Simulation summary

We ran PBEsol on Ge2SnPbC2 (Imm2, No. 44) (superlattice period 1 + 1) (remark: doubtful: the cells may differ in a second way, such as a distortion that only some of them made, so their differences needn't come from the stated change) and found that its mean separation ⟨d⟩ between lead and its 2 closest neighbors is 2.398 Å.